We ran DFT (r2SCAN) on AgScIr2O6 in Pnma and found that its density is 8.89 g/cm3, its energy relative to the most stable decomposition products is 172 meV atom⁻¹ and its E_coh is 5.22 eV atom⁻¹.
When TiTa3C in P2_1/m is calculated with DFT (r2SCAN), the formation energy from the elements is -0.41 eV atom⁻¹.
We ran DFT (r2SCAN) on Mn3Sb2 in P-4m2 and found that its largest site-resolved magnetic moment is 4.38 Bohr magnetons, its saturation magnetization is 0.45 T and its energy advantage of parallel spin alignment over the best alternative arrangement is -270.8 meV per magnetic atom.
We ran DFT (r2SCAN) on La3Nb2Ge2 in Cmmm (remark: the magnetic order is undecided) and found that its largest site-resolved magnetic moment is 0.21 Bohr magnetons, its saturation magnetization is 0.00 T, its Fermi-level spin polarization magnitude is 0.00 % and its energy advantage of parallel spin alignment over the best alternative arrangement is -3 meV per magnetic atom.